## tetragonal SnAlCuSe4 (I-4), -2% biaxial strain in the (001) plane
PBEsol results
lowest optical phonon frequency at Γ (imaginary shown as negative): 64.09 cm^-1

## wurtzite BeO, at 6 GPa
r²SCAN results
lowest optical phonon frequency at Γ (imaginary shown as negative): 339.9 cm^-1
isotropic average of the lattice thermal conductivity tensor at 300 K: 418.8 W m-1 K-1
lattice thermal conductivity perpendicular to the c axis at 300 K: 420.0 W m-1 K-1
c-axis lattice thermal conductivity at 300 K: 416.4 W m-1 K-1
average κL at 300 K (isotopically pure): 428.8 W m-1 K-1
lab value: BeO (alpha, P63mc) at ambient pressure: thermal conductivity 2.72 W/(cm K) (300 K); BeO (bromellite, P63mc) at ambient pressure: thermal conductivity 370 W/(m K) (in the basal plane); BeO (wurtzite, P63mc) at ambient pressure: thermal conductivity 250 W/(m K) (ceramic)

## hexagonal InZr2 (P63/mmc)
PBEsol results
lowest optical phonon frequency at Γ (imaginary shown as negative): 62.59 cm^-1
phonon contribution to the basal-plane electrical resistivity at 300 K: 92.35 μΩ-cm
phonon-limited electrical resistivity ρc at 300 K: 32.92 μΩ-cm
λep: 0.702
300 K electron mean free path: 2.256 nm

## Ga3AlPAs3 (Amm2), +1.5% biaxial strain in the (001) plane
PBEsol results
lowest optical phonon frequency at Γ (imaginary shown as negative): 60.68 cm^-1

## HfTi4S10 (C2/m)
rVV10 results
lowest optical phonon frequency at Γ (imaginary shown as negative): -98.63 cm^-1

## orthorhombic ZnBeS2 (Pmc21)
PET-MAD-S 1.6 (machine-learned potential) results
lowest optical phonon frequency at Γ (imaginary shown as negative): 81.63 cm^-1
isotropic average of the lattice thermal conductivity tensor at 300 K: 22.39 W m-1 K-1
average κL at 300 K (isotopically pure): 23.90 W m-1 K-1

## eta-Ti3N2 (R-3m), at 10 GPa
GFN1-xTB (tight binding) results
lowest optical phonon frequency at Γ (imaginary shown as negative): 155.7 cm^-1

## trigonal AlGa5N2P4 (P3m1), +1.6% biaxial strain in the (11-20) plane, other dimensions held
r²SCAN results
lowest optical phonon frequency at Γ (imaginary shown as negative): 53.28 cm^-1